Crystal  Space group  Case  Functional  Remark  ¹¹⁵In nuclear quadrupole coupling constant [MHz]  Asymmetry parameter of the electric-field-gradient (EFG) tensor  Voronoi spin population of the atom [electrons]  PAW-sphere s spin population of the atom [electrons]  PAW-sphere p spin population of the atom [electrons]  Integrated d spin density inside the atomic PAW sphere [electrons]
bixbyite In2O3  Ia-3  vacancy of In, charge +2, spin 3/2, on the In site with 6 O at a mean 2.19 Å, about C2 symmetry, nucleus: In with 6 O at 2.13 to 2.20 Å, 2.17 Å from the atom with the most spin, mean of 2 alike  HSE06 hybrid DFT  a lower, rearranged state exists; the state is in doubt; the ground state is unsure  -120  0.45  -0.004  -0.005  -0.005  0.003